[DFT (r2SCAN)] H interstitial in low-density amorphous InGaZnO4 (5.24 g/cm³), charge +1, hydroxyl O bonded to In at 2.11 and 2.14 Å, next O at 1.83 Å from H (remark: a learned potential made the glass; this method's wavenumbers just missed their lab check): harmonic vibrational frequency of the O-H stretch = 3426 cm-1, O-H bond length = 0.980 angstrom, Bader charge of the hydrogen atom = 0.62 e
[DFT (PBEsol)] polar orthorhombic (Pca21) Hf0.5Zr0.5O2 with Ca on 3.12% of the cation sites and compensating vacancies on 1.56% of the O sites, clamped to the polar phase's (001) plane at -2% biaxial strain, in its own lowest orientation, one quasi-random Zr16Hf15CaO63 cell (remark: not checked against measurements): shortest pseudocubic lattice parameter = 4.938 angstrom, middle pseudocubic lattice parameter = 5.140 angstrom, length of the longest pseudocubic cell edge = 5.267 angstrom